* Ti-Ga compound Ti$_{5}$Ga (Cmmm, No. 65): r2SCAN+SOC density of states within about 0.2 eV of the Fermi level 1.190 states/eV per atom
* CaF2-type CoSi$_{2}$: HSE03 density of states within about 0.2 eV of the Fermi level 0.271 states/eV per atom, mean Fermi velocity 9.397 10⁵ m/s
* HfNb$_{3}$C$_{4}$ (hafnium niobium carbide) (Pm-3m, No. 221): LDA density of states within about 0.2 eV of the Fermi level 0.309 states/eV per atom
* ZrTi$_{2}$TaN$_{4}$ (zirconium titanium tantalum nitride) (P2/m, No. 10): HSE06 density of states within about 0.2 eV of the Fermi level 0.381 states/eV per atom
* CuNbGe (copper niobium germanide) (I4/mmm, No. 139): r2SCAN density of states within about 0.2 eV of the Fermi level 0.235 states/eV per atom, resistivity times mean free path, ρλ (mean over directions) 26.57 10⁻¹⁶ Ω m², resistivity times mean free path, ρλ (in the basal plane) 22.87 10⁻¹⁶ Ω m²
* Y3SbTe2 (Immm): LDA density of states within about 0.2 eV of the Fermi level 0.455 states/eV per atom
* LiGaGe (F-43m), on the lattice of LiAlGe: PBEsol density of states within about 0.2 eV of the Fermi level 0.034 states/eV per atom
* LaPdMnGe$_{2}$ (lanthanum palladium manganese germanide) (I-4m2, No. 119), (110) plane strained biaxially by +2%: LDA density of states within about 0.2 eV of the Fermi level 0.590 states/eV per atom, spin polarisation near the Fermi level -3.91 %, largest spin moment on one atom 3.369 μB
* Sr-Au-Zn compound SrAu$_{5}$Zn (I-4m2, No. 119): HSE06 (remark: doubtful) density of states within about 0.2 eV of the Fermi level 0.348 states/eV per atom
* WSnS$_{2}$Se$_{2}$ (P-6m2, No. 187): HSE06+D3(BJ) density of states within about 0.2 eV of the Fermi level 0.207 states/eV per atom
* Ti-Cu-In compound TiCuIn (P6$_{3}$mc, No. 186), with the lattice vectors of HfCuIn: r2SCAN+SOC density of states within about 0.2 eV of the Fermi level 0.395 states/eV per atom
* TaNb$_{3}$Se$_{2}$ (tantalum niobium selenide) (P4mm, No. 99), (001) plane strained biaxially by -3%: vdW-DF3-opt2 density of states within about 0.2 eV of the Fermi level 0.776 states/eV per atom, energy relative to the unstrained cell 34.91 meV/atom, mean in-plane stress, positive in tension -9.250 GPa
* PdAlO2 (R-3m): mBEEF density of states within about 0.2 eV of the Fermi level 0.102 states/eV per atom
* Lu-Ru compound LuRu (Pm-3m, No. 221): rev-vdW-DF2 density of states within about 0.2 eV of the Fermi level 1.058 states/eV per atom, mean Fermi velocity 4.810 10⁵ m/s
* Mo-W-Al compound Mo$_{4}$W$_{3}$Al (Pmmm, No. 47), with the lattice vectors of Ta$_{4}$W$_{3}$Al: r2SCAN+SOC density of states within about 0.2 eV of the Fermi level 0.783 states/eV per atom
* Hf-Nb-Sn compound Hf$_{2}$NbSn (P4/mmm, No. 123): rVV10 density of states within about 0.2 eV of the Fermi level 0.713 states/eV per atom, mean Fermi velocity 3.861 10⁵ m/s